GaN (wurtzite), Cr content 4.17% of cation sites, zero stress, one Ga46Cr2N48 special quasirandom structure (SQS), single-domain by DFT-HSE06 (remark: not checked against measurements) => piezoelectric tensor component e33 0.85 C m⁻², piezoelectric tensor component e31 -0.41 C m⁻², piezoelectric tensor component e15 -0.19 C m⁻², substrate-clamped piezoelectric coefficient (e31,f) -0.63 C m⁻²
Sr and Hf co-doped wurtzite AlN (25% and 25% of cation sites, respectively), 0 GPa, one Al24Sr12Hf12N48 quasirandom supercell, spatially uniform +P to −P switching through P6_3/mmc by r2SCAN+rVV10 (remark: not checked against measurements) => ferroelectric switching energy barrier 186.7 meV per formula unit, reaction energy of polarization switching, E_final − E_initial, without dopant rearrangement -4.2 meV per formula unit, half the switched polarization along c 97.4 μC/cm²
clean Al(111), ordered monolayer of the amine C6H7N (R-NH2 → RNH2*, R = phenyl), Γ = 4.15 molecules nm⁻², 2/cell by rev-vdW-DF2 (remark: this kind of calculation missed its lab check; such tilts were far too large; not every molecule is bonded to the surface) => avg. tail tilt vs. surface normal 49 °
Hf0.5Zr0.5O2 with the monoclinic P21/c structure and dual cation substitution by La (6.25%) and Ta (6.25%), lattice-matched to the polar phase's (001) plane under 0% biaxial strain, own minimum-energy orientation, cation disorder from a single Hf14Zr14La2Ta2O64 SQS by HSE06 on r2SCAN+rVV10 geometries (remark: not checked against measurements) => relative energy with respect to the ferroelectric Pca2_1 film -36.5 meV per formula unit
amorphous HfO2 with 6.7 F per nm², C atom (bonded to 3 H and In, and to Hf of the surface) of intact adsorbed InMe3, coverage 0.84 per nm² by r2SCAN+rVV10 (remark: one small patch, and a learned potential made the glass; the surface is metastable, as it has a lower form) => C-H bond length (min) 1.09 Å, maximum bond distance r_max(C–H) 1.10 Å, d(C–In) 2.26 Å, distance from adsorbate C to the bonded surface Hf atom 2.72 Å, z − z(top heavy atom of the adsorbate-free surface) -1.2 Å
ordered Hf0.5Zr0.5O2 (Pc), Ti-for-Hf substitution neighboring an interstitial H atom (Ti(Hf)–H(i)), polar orthorhombic phase, Hf and Zr in alternate (001) planes, charge 0, spin 1/2, about C1 symmetry, nucleus: O with 1 H at 0.97 Å, 1 Ti at 2.15 Å, 1 Hf at 2.26 Å and 1 Zr at 2.33 Å, 2.15 Å from the atom with the most spin by DFT-HSE06 => ¹⁷O A-tensor eigenvalue of smallest magnitude 0.71 MHz, ¹⁷O A-tensor eigenvalue of intermediate magnitude 4.23 MHz, largest-magnitude principal value of the ¹⁷O hyperfine tensor 4.39 MHz, core-polarisation term of the isotropic ¹⁷O HFCC -0.28 MHz
[Pd(C3H4N2)(H2O)3]²⁺(aq) + C3H4N2(aq) ⇌ [Pd(C3H4N2)2(H2O)2]²⁺(aq) + H2O, ligand, in any protonation state: imidazole by ωB97M-V/SMD//B3LYP-D4 with 12 explicit outer waters plus a DLPNO-CCSD(T) correction found without them (remark: the same calculation in ωB97M-V/SMD missed its lab check; the method's mean absolute error on like measurements is 2.3 log units; a structure keeps a stray imaginary mode) => binding constant expressed as log10 K at 25 °C 10.7
cubic Ni3Si (Pm-3m), interstitial Cl atom (Cl(i)), alternative low-energy site, Cl coordinated by 6 Ni, host Ni displaced off lattice sites, 1.15 Å from the nearest ideal Ni site by DFT-r2SCAN (remark: not checked against measurements; the small cell strains the interstitial, raising its energy) => energy above the r2SCAN ground-state configuration (Cl coordinated by 6 Ni, ZPE not included) 0.07 eV
anatase TiO2 (I41/amd), Y on Ti's site, charge 0, spin 1/2, about C2v symmetry by DFT-HSE06 (remark: a lower, rearranged state exists) => total spin-up minus spin-down population of the O atoms 1.05 electrons, total spin-up minus spin-down population of the Ti atoms -0.05 electrons, total spin-up minus spin-down population of the Y atoms 0.00 electrons
R-stacked bilayer WS2 sliding from the AbA BcB to the AbA CaC configuration, εxx = εyy = -4%, atomic planes listed from the bottom, A/B/C for anions and a/b/c for cations by optB86b-vdW (remark: not checked against measurements) => τ_max for interlayer sliding 438 MPa
amorphous ternary oxide containing indium and zinc in a mole ratio of 2 to 1, In atom (bonded to 6 O; 3.66 Å from the defect) at interstitial H (charge -1; as a hydroxyl; nearest metals Zn at 2.5 Å, In at 2.5 Å, Zn at 2.5 Å, In at 2.9 Å and Zn at 3.1 Å) by LAK on r2SCAN geometries (remark: such values missed their lab check, which had only other elements; a learned potential made the glass; it may ionize in a larger cell; metals trap two of the electrons, and in HSE06 such forms are almost never as stable as charge +1) => quadrupole coupling constant C_Q of ¹¹⁵In 180 MHz
Cl substituting for Cu at the (101)[010] symmetric tilt grain boundary in θ-CuAl2, one solute atom per 0.92 nm² by DFT-r2SCAN (remark: not checked against measurements; a lower structure of the clean boundary exists; may depend strongly on the coverage) => free-surface segregation energy from its most stable form, off the lattice sites beside an empty Cu site, in bulk CuAl2 (negative if bound) (solute left where the cleavage finds it) -3.79 eV
SnS-type monolayer of Si2SeTe (Si and Se above, Si and Te below), uniform P reversal, clamped lattice by DFT (LDA) (remark: not checked against measurements; rough, as the gap is nearly or fully closed; the gap closes away from the polar form, so it's sensitive to the k-mesh) => ferroelectric switching barrier 40.35 meV per 4-atom cell
amorphous ternary oxide containing indium and gallium in a mole ratio of 1 to 5, Ga atom (bonded to 5 O; 3.98 Å from the defect) at an O vacancy (charge +2; the missing O was bonded to 1 In and 2 Ga; nearest metals Ga at 2.2 Å, Ga at 2.4 Å, Ga at 2.8 Å, Ga at 2.8 Å and In at 2.9 Å) by LAK on r2SCAN geometries (remark: such values missed their lab check; a learned potential made the glass) => ⁷¹Ga quadrupolar coupling constant C_Q -19.5 MHz
aqueous HF/H3O⁺ etching of the Si-N bond of Si(NH2)2-NH within the Si(NH2)2NH(SiH2NH)3 ring (cluster representing silicon nitride), associative reaction path, 1 M etchant as a preformed complex, 3 added explicit waters by LC-ωPBE-D3(BJ)/SMD//B3LYP-D4 (remark: this method missed its lab check; the change with temperature is unreliable; another path, with a much lower barrier, may be taken instead; ωB97M-V's Si-N barriers are far below those from measured etch rates) => log10 k (Eyring, per bond, k in s⁻¹, 80 °C, 1 M preassociated etchant) 5.3
NH2* on Ru(10-15) at an acac precoverage of 1.8 nm⁻², 1.69 nm² cell, acac: acetylacetonate by RPBE//rev-vdW-DF2 (remark: the same calculation in rev-vdW-DF2 missed its lab check on clean surfaces; the clean surface's cell may differ in width) => ΔE_ads relative to the clean surface (positive = weaker adsorption) 0.33 eV